Calculated properties

r²SCAN+rVV10 gives TiBrCl3 (space group Pmn21) a hole eff. mass (a direction) of 1.6 m₀, a hole effective mass along the b axis of 2.1 m₀ and a hole effective mass along [001] of 5.1 m₀. r²SCAN gives Sr6N3H2I (space group P-3m1) an effective mass of holes in the a–b plane of 12 m₀. r²SCAN gives tetragonal F6HfRb2 (space group P4_2/mnm, tetragonal) an effective mass of holes in the a–b plane of 31 m₀. r²SCAN+rVV10 gives trigonal Cl6LiOsRb (space group P312, trigonal) an effective mass of holes in the a–b plane of 8.3 m₀ and a hole effective mass along [001] of 5.1 m₀. r²SCAN+rVV10 gives tetragonal Ba4P4Si (space group P4_2/nmc, tetragonal) an effective mass of holes in the a–b plane of 1.0 m₀ and a hole effective mass along [001] of 0.91 m₀. r²SCAN gives trigonal NOPTh2 (space group P3m1, trigonal) an effective mass of holes in the a–b plane of 1.2 m₀ and a hole effective mass along [001] of 1.7 m₀. r²SCAN+rVV10 gives triclinic C11H12ClFN2O2 (space group P-1, triclinic) an effective mass of holes in a direction inclined at 12° to [1−10] of 3.0 m₀ and an effective mass of holes in a direction inclined at 17° to [10−1] of 15 m₀. r²SCAN+rVV10 gives monoclinic F12H7Ir (space group C2/m, monoclinic) a hole eff. mass (a direction) of 44 m₀. r²SCAN+rVV10 gives monoclinic C6H18I4N2Pb (space group P2_1/c, monoclinic) a hole effective mass along [001] of 0.46 m₀, a hole effective mass along the b axis of 0.46 m₀ and a m_h* normal to the bc plane of 32 m₀. r²SCAN+U gives triclinic Fe2O14P4Sr (space group P-1, triclinic) a hole effective mass at 27° from the a axis of 3.3 m₀, an effective hole mass along a direction tilted 31° from the c axis of 8.7 m₀ and a hole effective mass at 31° from the normal to the ac plane of 25 m₀. r²SCAN+rVV10 predicts that rhombohedral Br6In2MgPb (space group R3, rhombohedral) has an effective mass of holes in the a–b plane of 4.4 m₀ and a hole effective mass along [001] of 1.2 m₀. r²SCAN predicts that YCuSnS3 (space group Cmcm) has a hole effective mass along the b axis of 0.59 m₀, a hole eff. mass (a direction) of 0.93 m₀ and a hole effective mass along [001] of 2.9 m₀. r²SCAN predicts that triclinic AgInCr2O8·2H2O (space group P-1, triclinic) has an effective mass of holes in a direction inclined at 28° to [110] of 10 m₀, an effective mass of holes at 14° to the b-axis of 17 m₀ and a hole effective mass at 16 degrees from the direction perpendicular to the ab plane of 27 m₀. r²SCAN+rVV10 gives Rb2LiNp2Se6 (space group C2/m) a hole effective mass along the b axis of 2.1 m₀ and a hole eff. mass (a direction) of 5.1 m₀. r²SCAN+rVV10 gives 2H-Se2Ta (space group P6_3/mmc, hexagonal) an effective mass of holes in the a–b plane of 1.1 m₀ and a hole effective mass along [001] of 2.8 m₀. r²SCAN+rVV10 gives triclinic C14H8Cl2N2O (space group P-1, triclinic) a hole eff. mass (a direction) of 1.2 m₀ and an effective mass of holes at 22° to the b-axis of 34 m₀. r²SCAN gives trigonal Na3O5Re (space group P3_121, trigonal) a hole effective mass along [001] of 9.8 m₀. r²SCAN predicts that Li3LaY2Se6 (space group C2/m) has a m_h* (⊥ ab plane) of 0.39 m₀, a hole effective mass along the b axis of 2.1 m₀ and a hole eff. mass (a direction) of 2.1 m₀. r²SCAN+U predicts that rhombohedral CrInO3 (space group R-3, rhombohedral) has an effective mass of holes in the a–b plane of 2.1 m₀ and a hole effective mass along [001] of 3.1 m₀. r²SCAN+rVV10 gives monoclinic C13H15BrF4N2 (space group Cc, monoclinic) a hole eff. mass (a direction) of 15 m₀, a hole effective mass along the b axis of 21 m₀ and a m_h* (⊥ ab plane) of 36 m₀. r²SCAN predicts that NaScIn2F6 (space group R3m) has an effective mass of holes in the a–b plane of 2.3 m₀ and a hole effective mass along [001] of 2.1 m₀. r²SCAN+rVV10 gives Na3Ac2BiS6 (space group C2/m) an effective mass of holes in a direction inclined at 13° to [101] of 1.2 m₀, a hole effective mass along the b axis of 1.9 m₀ and an effective mass of holes in a direction inclined at 16° to [10−1] of 2.1 m₀. r²SCAN gives NaRhF6 (space group C2/m) an effective mass of holes in a direction inclined at 22° to [101] of 7.7 m₀, an effective mass of holes in a direction inclined at 13° to [10−1] of 15 m₀ and a hole effective mass along the b axis of 21 m₀. r²SCAN+rVV10 predicts that orthorhombic AtLuSe (space group Pmmn, orthorhombic) has a hole eff. mass (a direction) of 0.22 m₀, a hole effective mass along the b axis of 0.90 m₀ and a hole effective mass along [001] of 0.98 m₀.